Computed values

formula	symmetry	system	functional	remark	E_vac − E_CBM [eV]
InGaSe2	P3m1	2D form, 3-layer-thick film	r2SCAN+D4	doubtful	4.26
CuAlSSe	Cc	(010) surface, 7.6 Å film	HISS	-	3.33
BaCuBiSe3 (010)	P2_1/m	film 4.2 angstroms in thickness	HSEsol	-	2.78
HgZn4S3Se2 (100)	Imm2	film 7.9 angstroms in thickness	LDA	-	4.16
Ba2HgO2Br2 (010)	C2/m	film 6.4 angstroms in thickness	r2SCAN+D4	-	1.53
K2CaSn2S4 (100)	C2/m	film 6.5 angstroms in thickness	PBEsol	-	2.57
Cu2HgIn2S5 (010)	Cm	film 5.9 angstroms in thickness	PBEsol	-	4.71
Li2PbO3	-	slab model of the (010) surface, thickness ≈ 14 Å, Zr substituted for the outermost Pb	HSE06	-	4.68
Sr2Nb2O7 (110)	C2/m	film 5.6 angstroms in thickness	r2SCAN+D3(BJ)	-	2.25
In2Ga2N3As (11-20)	R3m	film 3.5 angstroms in thickness	PBEsol	-	3.87
MgZn2O3	P-3m1	(11-20) surface, 7.5 Å film	optB88-vdW	-	4.28
Y2NiZnO6 (11-20)	R-3	film 10.9 angstroms in thickness	vdW-DF2	-	5.99
SnGeTe2 (100)	Fdd2	film 15.1 angstroms in thickness	PBEsol	-	4.34
Li2SnF6 (001)	P4_2/mnm	film 4.6 angstroms in thickness	PBEsol	-	3.11
Hf2CN4	P-3m1	(11-20) surface, 5.3 Å film	mTASK	-	1.77
CuSe2Cl	P2_1/c	2D form, 2-layer-thick film	HSE06+D3(BJ)	-	4.78
KZnP	-	slab model of the (11-20) surface, thickness: approx. 10 Å, indexing: ordered cell, substitution: Na for outermost K	HSE06	-	2.29
HfAuN (11-20)	R-3m	film 10.5 angstroms in thickness	HSE06	-	3.66
orthorhombic antiperovskite Ba3GeO (001)	-	film 3.7 angstroms in thickness	r2SCAN+D3(BJ)	-	1.98
KNaCd2Sb2 (11-20)	P-3m1	film 9.6 angstroms in thickness	OFR2	-	3.01
Bi2Sb2S3Te3	P2/m	2D form, 1L nanosheet	HSE06+D3	-	4.80
W2Mo3S6Se4	Cm	2D form, 1L nanosheet	EV93	-	3.56
NaBi3O4Br2 (110)	Amm2	film 7.8 angstroms in thickness	HSE06	-	2.69
LiPF6 (001)	Fm-3m	film 14.6 angstroms in thickness	r2SCAN+D4	-	1.45